DFT results

When interstitial O near the interface of amorphous HfO2 on amorphous InGaZnO4 (3.8 Å into the amorphous HfO2 from interface 1, bonded to 3 Hf at charge +2, bonded to 1 Ga + 2 Hf + 1 In at charge -2) is calculated with HSE06 (remark: one site in one model; one charge is only metastable; the defect moves or rebonds away from this site; this method missed its lab check; includes rebonding), the vertical level above valence band of amorphous InGaZnO4 (charge -1 to 0) is 0.45 eV, the relaxation energy after the vertical transition (charge -1 to 0) is 2.51 eV and the mass-weighted displacement ΔQ between the charge states (0/-1) is 6.1 amu^½ Å.